{"formula": "amorphous In-Ga-O with In:Ga = 1:5", "case": "O atom (bonded to 3 Ga; 2.35 Å from the defect) at an O vacancy holding one H (charge +1; as H on metal; the missing O was bonded to 3 Ga; nearest metals Ga at 2.0 Å, Ga at 2.2 Å, Ga at 2.7 Å, Ga at 3.0 Å and Ga at 3.3 Å)", "xc": "HSE06 on r2SCAN geometries", "remark": "such values missed their lab check; a learned potential made the glass; includes a lasting rearrangement of the glass", "¹⁷O NMR quadrupolar coupling parameter C_Q [MHz]": 7.26}
{"formula": "gaseous FeOF2", "case": "name: difluorooxoiron", "xc": "PBE0-D3(BJ)//ωB97X-D3(BJ)", "remark": "not checked against measurements", "vertical IE [eV]": 11.77, "vertical electron affinity [eV]": 3.00, "vertical photodetachment energy of the anion [eV]": 3.98}
{"formula": "gas-phase DEA reaction TiCl3I + e⁻ → TiCl3 + I⁻", "xc": "B2GP-PLYP-D3(BJ)//ωB97X-D3(BJ)", "remark": "not checked against measurements", "thermochemical threshold at 0 K [eV]": -0.20}
{"formula": "organosilicate glass (SiCOH) with two methyl groups to three Si (modelled as Si27C18O45H54)", "case": "reaction Si-O + CH3OH → Si-OCH3 + H-O of one molecule with one Si-O bond, at one 1.62 Å bond picked as typical, with the attacked Si bonded to 3 O and 1 C, and the leaving O to 2 Si at an angle of 150° to the bond", "xc": "r2SCAN+rVV10", "remark": "not checked against measurements; the glass is a bond-switching model", "energy of the molecular precursor state relative to the gas-phase molecule plus the empty glass [eV]": -0.41}
{"formula": "amorphous InGaZnO4", "case": "O atom (bonded to 1 In and 3 Zn; 3.00 Å from the defect) at an O vacancy holding two H (charge 0; as two H on metals; the missing O was bonded to 1 Ga and 3 Zn; nearest metals Zn at 1.7 Å, Zn at 1.9 Å, Zn at 2.5 Å, Ga at 3.1 Å and In at 3.4 Å)", "xc": "DFT-r2SCAN", "remark": "such values missed their lab check; a learned potential made the glass", "¹⁷O NMR quadrupolar coupling parameter C_Q [MHz]": -2.06, "asymmetry ηQ of the quadrupole coupling tensor": 0.43}
{"formula": "a-InGaZnO (In:Ga:Zn = 1:1:2)", "case": "O atom (bonded to 1 In, 1 Ga and 2 Zn; 3.32 Å from the defect) at interstitial H (charge +1; as a hydroxyl; nearest metals Zn at 2.5 Å, Zn at 2.6 Å, In at 2.7 Å, In at 2.8 Å and Ga at 2.9 Å)", "xc": "HSE06 on r2SCAN geometries", "remark": "such values missed their lab check; a learned potential made the glass; includes a lasting rearrangement of the glass", "¹⁷O NMR quadrupolar coupling parameter C_Q [MHz]": -3.13}
{"formula": "Ru", "sg": "P63/mmc, No. 194", "case": "aluminum impurity atom on the (0001) facet, unreconstructed, with the B step (close-packed, with a triangular microfacet), on the vicinal (01-19) surface with terraces 10.5 Å wide on average, between A and B steps in turn, one Al per 8.1 Å of step, with Al as an adatom on the terrace, in an hcp hollow", "xc": "DFT-PBEsol", "remark": "converged only to about 0.04 eV", "change in work function (Φ − Φ_clean) [eV]": -0.22}
{"formula": "the gas-phase dissociative electron attachment e⁻ + NiCl2(OH2) → NiCl(OH2)⁻ (as loosely held pieces) + Cl", "xc": "PBE0-D3(BJ)//ωB97X-D3(BJ)", "remark": "not checked against measurements; a ground state's spin is unsure", "thermochemical threshold at 0 K [eV]": 2.76}
{"formula": "a-InGaZnO (In:Ga:Zn = 2:1:1)", "case": "In atom (bonded to 6 O; 2.69 Å from the defect) at interstitial H (charge -1; as a hydroxyl; nearest metals Zn at 2.3 Å, In at 2.6 Å, In at 2.7 Å, In at 3.0 Å and In at 3.0 Å)", "xc": "LAK on r2SCAN geometries", "remark": "such values missed their lab check, which had only other elements; a learned potential made the glass; it may ionize in a larger cell; metals trap two of the electrons, and in HSE06 such forms are almost never as stable as charge +1; the sign means little, as η is near 1", "C_Q (e²qQ/h) of ¹¹⁵In [MHz]": -122}
{"formula": "SiCH2CHCH2_ad → CH2CHCH2_ad + Si_ad on δ-Ni2Si (100) (Ni-terminated, axes b < a < c)", "xc": "RPBE//rev-vdW-DF2", "Ea from the adsorbed reactant [eV]": 1.12}
{"formula": "gas-phase formation of BBr2SiH3 and SiH3Br from BBr3 and Si2H6 by silylation", "xc": "transition-state theory with Eckart tunneling on r2SCAN-D4//ωB97X-D3(BJ)", "remark": "not checked against measurements", "base-10 logarithm of the limiting high-pressure rate constant k∞ in cm³ molecule⁻¹ s⁻¹ at 100 °C": -34.4, "base-10 logarithm of the limiting high-pressure rate constant k∞ in cm³ molecule⁻¹ s⁻¹ at 200 °C": -30.3, "base-10 logarithm of the limiting high-pressure rate constant k∞ in cm³ molecule⁻¹ s⁻¹ at 300 °C": -27.6, "base-10 logarithm of the limiting high-pressure rate constant k∞ in cm³ molecule⁻¹ s⁻¹ at 400 °C": -25.6}
{"formula": "gaseous IrCl(PF3)2", "case": "name: chlorobis(trifluorophosphine)iridium", "xc": "binary-encounter-Bethe (BEB) theory on Hartree-Fock orbitals with an ωB97M-V threshold", "remark": "not checked against measurements; Hartree-Fock's electronic state may differ from DFT's", "rate coefficient for ionization by electron impact (Maxwell–Boltzmann distribution, k_BT_e = 2 eV) [m³/s]": 2.9e-16, "rate coefficient for ionization by electron impact (Maxwell–Boltzmann distribution, k_BT_e = 3 eV) [m³/s]": 2.4e-15, "rate coefficient for ionization by electron impact (Maxwell–Boltzmann distribution, k_BT_e = 5 eV) [m³/s]": 1.7e-14, "rate coefficient for ionization by electron impact (Maxwell–Boltzmann distribution, k_BT_e = 10 eV) [m³/s]": 9.6e-14}
{"formula": "(2×1)-O/Mo(110) with 1/2 ML of O at 3-fold sites", "case": "inhibitor layer of butanethiol (bound by BuSH → C4H9S* + ½ H2), 1.82 nm² cell, 0.6 molecules per nm²", "xc": "r2SCAN+rVV10", "mean d(S-Mo) of the bonds to the surface [Å]": 2.46, "mean fragment charge (Bader) for the largest adsorbed piece of a molecule [e]": -0.36, "change in surface dipole moment per simulation cell from the uninhibited surface (positive when its positive end faces outward) [e Å]": 0.52}
{"formula": "MoOCl4 adsorbed on OH-terminated amorphous HfO2 (6.7 OH nm⁻²)", "case": "coverage 0.84 per nm², reacted: split into MoOCl3 (on O) and Cl (on Hf), 1 Mo-Cl bond opened", "xc": "HSE06-D3//r2SCAN+rVV10", "remark": "not checked against measurements; one small patch, and a learned potential made the glass; other products may be lower", "reaction energy for chemisorption from the gas, with reaction at the surface (negative = exothermic) [eV]": -2.32}
{"formula": "one Ti atom on a free-standing graphene membrane with a N-substituted one-ring nanopore (6 C atoms missing, 6 rim atoms replaced by N)", "case": "where it lands", "xc": "r2SCAN+rVV10", "remark": "the spin state depends on the k-mesh", "local magnetic moment on the Ti atom from Hirshfeld partitioning [μB]": 1.81, "total spin moment M_tot [μB]": 1.99}
{"formula": "ScSi", "sg": "Cmcm, No. 63", "case": "scandium self-interstitial (Sc_{i})", "xc": "DFT-PBEsol", "remark": "not checked against measurements", "effective defect formation energy in the stoichiometric compound at 300 °C [eV]": 5.45}
{"formula": "H2S adsorbed on monolayer WSe2 (freestanding)", "case": "coverage 0.66 per nm², intact", "xc": "r2SCAN+rVV10", "net charge of the adsorbed species by Bader partitioning [e]": -0.01, "vacuum energy level shift on adsorption [eV]": -0.04}
{"formula": "Al-doped m-HfO2 (P21/c), 12.5 cat% Al, with 3.12% compensating O vacancies", "case": "clamped to the polar phase's (001) plane at 0% biaxial strain, in its own lowest orientation, one quasi-random Hf28Al4O62 cell", "xc": "DFT (LDA)", "remark": "not checked against measurements", "calculated bandgap energy (counting any defect levels) [eV]": 3.9}
{"formula": "RuAl", "sg": "Pm-3m, No. 221", "case": "random distribution of interstitial carbon, 6.1 per 100 lattice sites", "xc": "DFT-PBEsol", "typical dNN(C–C) [Å]": 3.83, "typical nearest-neighbor distance from C to Al [Å]": 1.94, "typical nearest-neighbor distance from C to Ru [Å]": 2.01, "typical dNN(Al–Al) [Å]": 2.91, "typical nearest-neighbor distance from Al to Ru [Å]": 2.55, "typical dNN(Ru–Ru) [Å]": 2.90}
{"formula": "BCl2* → BCl* + Cl* on Rh(211)", "xc": "harmonic transition-state theory on rev-vdW-DF2", "remark": "this method missed its lab check on barriers", "log10 kf(200 °C) in s⁻¹": 12.6, "log10 kf(300 °C) in s⁻¹": 12.6, "log10 kf(400 °C) in s⁻¹": 12.6, "log10 kb (s⁻¹ per site, unit coverages) at 300 °C": 1.6}
{"formula": "intermediate of the gas-phase ligand exchange Cu(Me-amd) + Zn(C2H5)2 → Cu(C2H5) + Zn(Me-amd)(C2H5)", "case": "singlet, with both the old and the new bonds; Me-amd: N,N'-dimethylacetamidinate", "xc": "ωB97X-D3(BJ)", "scissile Cu–N bond distance [Å]": 1.90, "Mayer bond order of the Cu–N bond broken in the reaction": 0.64, "scissile Zn–C bond distance [Å]": 2.40, "Mayer bond order of the Zn–C bond broken in the reaction": 0.33, "r(Cu–C) for the bond made in the reaction [Å]": 1.96, "Mayer bond index of the Cu-C bond that the reaction creates": 0.73}
{"formula": "a free-standing (-101) film of 8 cation layers cut from monoclinic (P21/c) Hf0.5Zr0.5O2", "case": "Hf and Zr in alternate planes, with 3 NH3 taken up on each face per 35 Å² cell", "xc": "r2SCAN+rVV10", "remark": "not checked against measurements; some molecules are loosely bound and turn easily; sensitive to the arrangement of H", "absolute difference in E_vac between the top and bottom surfaces [eV]": 0.00, "ΔIP vs. bare film (bulk VBM reference, mean of both surfaces) [eV]": -1.84}
{"formula": "gas-phase fragmentation reaction [Ru(CO)4(PH3)]⁺ → [PH3]⁺ + Ru(CO)4", "xc": "ωB97M-V//ωB97X-D3(BJ)", "remark": "not checked against measurements", "dissociation energy at 0 K [eV]": 4.14}
{"formula": "bimolecular gas-phase insertion step SiH2 + WBr5 → W(SiH2Br)Br4", "xc": "ωB97X-D3(BJ)", "remark": "the bond is only partly broken in the product", "internuclear distance R(W-Br) of the ruptured bond in the reaction product [Å]": 2.80, "Mayer bond index for the cleaved W-Br bond in the product": 0.38, "product W-Si bond length (bond formed by the reaction) [Å]": 2.50, "W–Si Mayer bond order in the product (new bond)": 0.84, "product Si-Br bond length (bond formed by the reaction) [Å]": 2.25, "Si–Br Mayer bond order in the product (new bond)": 0.97}
{"formula": "Co(CO)3(NO) adsorbed on monolayer MoS2 (freestanding)", "case": "coverage 0.72 per nm², intact", "xc": "r2SCAN+rVV10", "E_def(surface) [eV]": 0.00, "deformation energy of the adsorbate [eV]": 0.00, "interaction energy of the strained adsorbate and surface in the distortion/interaction analysis [eV]": -0.40, "nonlocal dispersion contribution to the adsorption energy [eV]": -0.31}
{"formula": "dissociative ionization of gas-phase RuHF3 by electron impact to give RuF3⁺ + H + 2e⁻", "xc": "PBE0-D3(BJ)//ωB97X-D3(BJ)", "remark": "not checked against measurements; a ground state's spin is unsure", "thermochemical threshold at 0 K [eV]": 12.74}
{"formula": "cubic BAs", "sg": "F-43m, No. 216", "case": "boron-site carbon (CB), neutral, 1 unpaired electron", "xc": "DFT-PBEsol", "remark": "rough, as its electronic state depends on the k-points", "nearest-neighbor C–As distance (4 As atoms) [Å]": 2.07}
{"formula": "the reaction SiH3Br* → SiH3* + Br* on Si-terminated hexagonal MoSi2(10-11)", "xc": "optB88-vdW//rev-vdW-DF2", "remark": "the same calculation in rev-vdW-DF2 missed its lab check; the saddle is mainly another motion than the bond's breaking; further bonds break past the saddle", "Ea from the adsorbed reactant [eV]": 0.24, "apparent activation barrier, referenced to the gas-phase reactant [eV]": -0.22}
{"formula": "NH2/NH-terminated a-Si3N4 (4.3 NH2 nm⁻², 4.3 NH nm⁻²)", "case": "N atom (bonded to 2 C and Zr; one of 2 alike) of intact adsorbed ZrCp(NMe2)3, coverage 0.86 per nm²", "xc": "r2SCAN on r2SCAN+rVV10 geometries", "remark": "one small patch, and a learned potential made the glass; the surface is metastable, as it has a lower form; partly dissociated, with a bond stretched by over 18%; a bond of the surface opens", "Bader charge on N in the ground state [e]": -1.26, "final-state partial charge on N from Bader analysis, including the charge of the core hole [e]": -1.21, "adsorbate's uptake of Bader electrons in response to core ionisation (overstates the charge transfer)": 0.12, "range of initial-state N 1s core-level shifts among like atoms (max − min) [eV]": 0.15}
{"formula": "GaN", "case": "oxygen interstitial (O_{i}), net spin 1 μB at charge -1 and 0 μB at charge -2, in a metastable form at charge -1", "xc": "DFT-HSE06", "remark": "one charge is never the lowest (negative U)", "ΔQ in the one-dimensional configuration coordinate diagram (-1/-2) [amu^½ Å]": 2.65, "maximum atomic displacement between charge states -1 and -2 [Å]": 0.22}
{"formula": "the reaction Ni(CH2CHCH2)(Cp)* → Ni(CH2CHCH2)* + (Cp)* on Al/Ni-terminated NiAl(110) precovered with 12.8 Al per nm²", "case": "0.94 nm² cell", "xc": "r2SCAN+rVV10//rev-vdW-DF2", "remark": "this method puts whole depositions too far uphill; the surface itself rearranges", "reaction energy for separately adsorbed reactants and products [eV]": -2.29}
{"formula": "gas-phase reaction SnMe3(SMe) → SnMe3 + SMe", "xc": "a collision-limit estimate on ωB97M-V//PBE0-D3(BJ)", "remark": "not checked against measurements", "upper-limit estimate of log10(k∞ / s⁻¹) at T = 200 °C": -14.7, "upper-limit estimate of log10(k∞ / s⁻¹) at T = 300 °C": -9.0, "upper-limit estimate of log10(k∞ / s⁻¹) at T = 400 °C": -4.9}